Computed values

Ta2TiSi6 (space group C222) by r2SCAN -> DOS near EF (about ±0.2 eV) 0.220 states/eV per atom
MnPtAgGa (space group F-43m) by PBEsol -> DOS near EF (about ±0.2 eV) 0.453 states/eV per atom, mean carrier speed at the Fermi energy 6.446 10⁵ m/s, near-EF spin polarization -23.88 %, highest spin moment of any atom 3.598 μ_B
Fe2CoNi (space group P4/mmm), -0.5% (100) biaxial strain by PBEsol -> DOS near EF (about ±0.2 eV) 1.169 states/eV per atom, mean carrier speed at the Fermi energy 2.366 10⁵ m/s, near-EF spin polarization -75.69 %, highest spin moment of any atom 2.659 μ_B, total energy per atom referenced to zero strain -0.058 meV per atom, direction-averaged in-plane stress σip (positive for tension) 0.005 GPa
VW (space group Cmmm) by PBEsol -> DOS near EF (about ±0.2 eV) 0.913 states/eV per atom, mean carrier speed at the Fermi energy 4.876 10⁵ m/s
CaTiPd4P4 (space group C2/m) by PW91+SOC -> DOS near EF (about ±0.2 eV) 0.467 states/eV per atom
VTi3Si3Ge (space group Pm) by LDA -> DOS near EF (about ±0.2 eV) 0.523 states/eV per atom
1T-FeCl2 (space group P-3m1) by rev-vdW-DF2 -> DOS near EF (about ±0.2 eV) 0.806 states/eV per atom, mean carrier speed at the Fermi energy 1.482 10⁵ m/s, near-EF spin polarization -100 %, highest spin moment of any atom 3.498 μ_B [lab value: FeCl2 (CdCl2 type, R-3m): ordered moment 4.5 μB (for Fe, extrapolated to 0 K)]
3R-CaSi2 (space group R-3m) by PBE -> DOS near EF (about ±0.2 eV) 0.229 states/eV per atom, mean carrier speed at the Fermi energy 4.037 10⁵ m/s, ħω_p (directional average) 2.294 eV, Drude ħω_p (ab-plane component) 1.977 eV, Drude plasma energy ħω_p along the c axis 2.823 eV, product of resistivity and electron mean free path, averaged over directions 44.02 10⁻¹⁶ Ω m²
OsIrSe4 (space group P2/m), at 1 GPa by LDA -> DOS near EF (about ±0.2 eV) 0.883 states/eV per atom
InB4As5 (space group R3m) by rSCAN -> DOS near EF (about ±0.2 eV) 0.191 states/eV per atom
Al4P2AsN (space group Pmm2), under 1.5 GPa pressure by LDA -> DOS near EF (about ±0.2 eV) 0.036 states/eV per atom
In4GaNAs4 (space group I4mm) by r2SCAN (remark: doubtful) -> DOS near EF (about ±0.2 eV) 0.395 states/eV per atom
RuPd2NiSi4 (space group Pm) by PBE -> DOS near EF (about ±0.2 eV) 0.263 states/eV per atom
W2MoGeSi5 (space group Cm) by PBE -> DOS near EF (about ±0.2 eV) 0.110 states/eV per atom
Zn5Ga (space group P-6m2), uniaxial strain ∥ [1-100]: -4.5% by PBEsol+D3(BJ) (remark: doubtful: the k-mesh, or the interpolation on it, may be too coarse) -> DOS near EF (about ±0.2 eV) 0.248 states/eV per atom
CrMoN2 (space group P-3m1), uniaxial strain ∥ [1-100]: +1.5% by BLYP -> DOS near EF (about ±0.2 eV) 0.748 states/eV per atom, mean carrier speed at the Fermi energy 3.941 10⁵ m/s, total energy per atom referenced to zero strain 2.998 meV per atom, uniaxial stress (+ tensile, − compressive) 6.196 GPa
Co2NiSi6 (space group P-3m1), -3.6% biaxial strain in the (0001) plane, other dimensions held by LDA -> DOS near EF (about ±0.2 eV) 0.229 states/eV per atom
KCdWNbO6 (space group F-43m) by r2SCAN -> DOS near EF (about ±0.2 eV) 0.285 states/eV per atom
Ta2Nb3C2N3 (space group Amm2) by r2SCAN -> DOS near EF (about ±0.2 eV) 0.483 states/eV per atom
ZrN (space group Fm-3m), on the lattice of TiN by LDA -> DOS near EF (about ±0.2 eV) 0.247 states/eV per atom, mean carrier speed at the Fermi energy 12.55 10⁵ m/s, G_VRH 268.4 GPa, aggregate Young's modulus Y (VRH) 714.8 GPa, elastic tensor component C11 1604 GPa, elastic tensor component C12 259.5 GPa [lab value: unstrained ZrN (cubic rocksalt, Fm-3m): shear modulus 157 GPa; unstrained ZrN (fcc, Fm-3m): Young's modulus 510 GPa]
InBSb2 (space group R3m) by r2SCAN+D3(BJ) -> DOS near EF (about ±0.2 eV) 0.146 states/eV per atom
SnPtSe4 (space group P-3m1) by PBE+D3(BJ) (remark: doubtful: the average over energy may be far from the value at the Fermi level itself, and can even change the other way) -> DOS near EF (about ±0.2 eV) 0.177 states/eV per atom
TbAl4 (space group Imma), -3% (001) biaxial strain by PBEsol -> DOS near EF (about ±0.2 eV) 1.551 states/eV per atom, near-EF spin polarization -85.80 %, highest spin moment of any atom 5.910 μ_B, total energy per atom referenced to zero strain 16.37 meV per atom, direction-averaged in-plane stress σip (positive for tension) -5.085 GPa
stannite-type Cu2MnSnSe4, shear strain of +1.8% between the [001] and [100] directions by PBEsol -> DOS near EF (about ±0.2 eV) 0.211 states/eV per atom, near-EF spin polarization 9.44 %, highest spin moment of any atom 4.006 μ_B, total energy per atom referenced to zero strain 0.608 meV per atom, shear stress component 0.467 GPa